Calculated properties

When the elementary step N2H4* → NH2NH* + H* on the Ir(111) surface precovered by 2.5 Me-amd nm⁻² (1.61 nm² cell, Me-amd: N,N'-dimethylacetamidinate) is calculated with rev-vdW-DF2 (remark: this method missed its lab check on clean surfaces' barriers; the clean surface's cell may differ in width), the transition-state energy relative to that on the clean surface, both referenced to the gas phase is 0.47 eV.
We ran RPBE//rev-vdW-DF2 on the reaction Ru(Me-amd)2(CO)2* → Ru(CH3NC(CH3)NCH2)(Me-amd)(CO)2* + H* on Ru(0001) precovered with 23.9 B per nm² (1.59 nm² cell, Me-amd: N,N'-dimethylacetamidinate) (remark: the saddle has no imaginary mode on a rigid slab; the surface itself rearranges; the search may have missed a lower arrangement of the layer; the clean surface was searched harder than the layer; it binds differently on the clean surface) and found that its transition-state energy relative to that on the clean surface, both referenced to the gas phase is 0.71 eV.
We ran RPBE//rev-vdW-DF2 on the reaction H2O* → OH* + H* on Rh(211) precovered with 1.7 (EtCp) per nm² (1.78 nm² cell) (remark: the clean surface's cell may differ in width) and found that its transition-state energy relative to that on the clean surface, both referenced to the gas phase is 0.13 eV.